Crystal  System  Functional  Remark  Result
free pair of neutral vanadium and bromine atoms  bromine projectile, vanadium target at rest, energies in the laboratory system, classical scattering by the repulsive branch of the lowest state identified  scalar-relativistic r2SCAN  not checked against measurements  nuclear stopping cross section per target atom at a projectile energy of 257 eV 483 eV Å²; nuclear stopping cross section per target atom at a projectile energy of 771 eV 884 eV Å²; nuclear stopping cross section per target atom at a projectile energy of 2569 eV 1500 eV Å²; nuclear stopping cross section per target atom at a projectile energy of 7706 eV 2210 eV Å²
free pair of neutral magnesium and zirconium atoms  magnesium projectile, zirconium target at rest, energies in the laboratory system, classical scattering by the repulsive branch of the lowest state identified  scalar-relativistic r2SCAN  not checked against measurements  nuclear stopping cross section per target atom at a projectile energy of 127 eV 157 eV Å²; nuclear stopping cross section per target atom at a projectile energy of 380 eV 258 eV Å²; nuclear stopping cross section per target atom at a projectile energy of 1266 eV 418 eV Å²; nuclear stopping cross section per target atom at a projectile energy of 3799 eV 583 eV Å²